DFT results

Task: estimate the PBE+U result for Rb2SrV2O7 [I4/mmm].
Answer: maximum local spin moment 0.000 μB

Task: estimate the HSEsol result for a 2D sheet of VHfSe4.
Answer: maximum local spin moment 1.612 μB

Q: What does r²SCAN give for cubic Al2RuTi [Fm-3m] (under an applied pressure of 4.5 GPa) (remark: doubtful)?
A: The maximum local spin moment is 0.514 μB.

Q: What does HSE06 give for a sheet of H2FeO2?
A: The maximum local spin moment is 3.509 μB.

Q: What does HSE06 give for monoclinic ZnMnS2 [Cm]?
A: The maximum local spin moment is 4.352 μB.

Task: estimate the PBEsol result for MnSiN2 [Cm].
Answer: maximum local spin moment 1.908 μB

Task: estimate the LDA result for a 2D sheet of Ge2MoCrTe6 (ε_biax = +1% in plane).
Answer: maximum local spin moment 2.935 μB

Q: What does LAK give for hexagonal MnSe (manganese selenide) [P63/mmc]?
A: The maximum local spin moment is 4.382 μB.